Computed values

harmonic transition-state theory on r²SCAN+rVV10//rev-vdW-DF2 run on cleavage of CH3CC* into CH2CC* + H* on a D0₂₃ ZrAl3(110) slab terminated by Al (remark: the same calculation in rev-vdW-DF2 missed its lab check on barriers) finished: decadic logarithm of the forward rate coefficient in s⁻¹ at 200 °C = 2.1, decadic logarithm of the forward rate coefficient in s⁻¹ at 300 °C = 3.9, decadic logarithm of the forward rate coefficient in s⁻¹ at 400 °C = 5.2, log10 of the site-normalized backward rate constant in s⁻¹ at unit coverages, 300 °C = 3.6